H-terminated Si(111) (one H per surface Si atom), etch step (*Si)2SiI2 → the surface without it + SiI2(g) (SiI2 leaving; once the site has reacted with 1 HI), 1.15 nm² cell by HSE06-D3(BJ)//r2SCAN+rVV10 (remark: its k-points omit Γ, so the gap may be too wide) → theoretical band gap of the thin slab before the reaction step, including surface states 1.89 eV, energy of the highest occupied state of the initial slab, referenced to vacuum -5.61 eV, slab conduction band minimum (CBM) including surface states, relative to vacuum, before reaction -3.72 eV, theoretical E_LUMO − E_HOMO of the reacted thin slab (surface states counted, any gas product removed) 1.08 eV, slab HOMO energy vs. vacuum after reaction, with any gas-phase product removed -5.20 eV, slab LUMO energy vs. vacuum after reaction, with any gas-phase product removed -4.11 eV